Q: What does r²SCAN+rVV10 give for a surface Ru atom (bonded to 6 Al and 4 Ru, and to N of the adsorbate; 0.3 Å above the adsorbate-free surface's top heavy atom; one of 2 alike) beside intact adsorbed Ta(NMe2)5 on bare RuAl(110) (coverage 1.00 per nm²) (remark: at best metastable, as a reacted form is lower)?
A: The shortest bond length Ru-Al is 2.53 Å, the longest bond length Ru-Al is 2.84 Å, the shortest bond length Ru-Ru is 2.86 Å, the longest bond length Ru-Ru is 3.23 Å and the bond length Ru-N (to the adsorbate) is 2.19 Å.